Computed values

the reactant complex of the gas-phase oxidative addition Ni(CO)3 + HI → NiHI(CO)3, singlet by ωB97X-V → I–H distance (bond broken in the reaction) 1.61 Å, Mayer bond index of the I-H bond that the reaction cleaves 0.97, Ni-I internuclear distance for the bond formed in going from reactants to products 2.69 Å, Ni-I Mayer bond order (bond formed by the reaction) 0.36, Ni-H internuclear distance for the bond formed in going from reactants to products 3.41 Å, Ni-H Mayer bond order (bond formed by the reaction) 0.00
oxidative addition RhCl(CO)(g) + HI(g) → RhHClI(CO)(g) by ωB97X-D3(BJ) → internuclear distance R(I-H) of the ruptured bond in the reaction product 2.90 Å, Mayer bond order between the formerly bonded I and H atoms in the product 0.00, distance between the newly bonded Rh and I atoms in the product 2.54 Å, Mayer bond order (MBO) of the newly formed Rh–I bond in the product 1.03, distance between the newly bonded Rh and H atoms in the product 1.49 Å, Mayer bond order (MBO) of the newly formed Rh–H bond in the product 0.90
reactant complex of the gas-phase oxidative addition Ru(chd)(CO)2 + HI → RuH(chd)I(CO)2, singlet; chd: 1,3-cyclohexadiene by ωB97X-D3(BJ) → I–H distance (bond broken in the reaction) 1.62 Å, Mayer bond index of the I-H bond that the reaction cleaves 0.95, Ru-I internuclear distance for the bond formed in going from reactants to products 2.69 Å, Ru-I Mayer bond order (bond formed by the reaction) 0.54, Ru-H internuclear distance for the bond formed in going from reactants to products 3.50 Å, Ru-H Mayer bond order (bond formed by the reaction) 0.00
gas-phase oxidative-addition reaction [Ir(acac)(CO)2] + HI → [IrH(acac)I(CO)2], acac: acetylacetonate by ωB97X-D3(BJ) (remark: the path may end in a higher isomer of the product) → internuclear distance R(I-H) of the ruptured bond in the reaction product 4.31 Å, Mayer bond order between the formerly bonded I and H atoms in the product 0.14, distance between the newly bonded Ir and I atoms in the product 2.72 Å, Mayer bond order (MBO) of the newly formed Ir–I bond in the product 0.60, distance between the newly bonded Ir and H atoms in the product 1.59 Å, Mayer bond order (MBO) of the newly formed Ir–H bond in the product 0.79